DFT results

gas-phase ligand exchange Ir(MeCp)(chd) + AlCl3 → Ir(chd)Cl + Al(MeCp)Cl2, chd: 1,3-cyclohexadiene by r²SCAN-D4//ωB97X-D3(BJ) (remark: not checked against measurements) → reaction enthalpy at 298 K 136.0 kJ/mol